{"compound": "MoMnS4Cl", "space_group": "P4/nmm", "method": "PBEsol+DMFT", "largest lasting moment of a d shell in the paramagnet [μB]": 4.139, "largest instantaneous moment of a d shell [μB]": 4.245}
{"compound": "AlIn2Mn5", "space_group": "I4/mmm", "method": "PBEsol+DMFT", "largest lasting moment of a d shell in the paramagnet [μB]": 2.560, "largest instantaneous moment of a d shell [μB]": 2.999}
{"compound": "Ni2PdLa3", "space_group": "P4/mmm", "method": "PBEsol+DMFT", "largest lasting moment of a d shell in the paramagnet [μB]": 0.079, "largest instantaneous moment of a d shell [μB]": 1.022, "mass enhancement of the quasiparticles": 1.153}
{"compound": "Ni8Hf", "space_group": "I4/mmm", "method": "PBEsol+DMFT", "largest lasting moment of a d shell in the paramagnet [μB]": 0.199, "largest instantaneous moment of a d shell [μB]": 1.029, "mass enhancement of the quasiparticles": 1.850}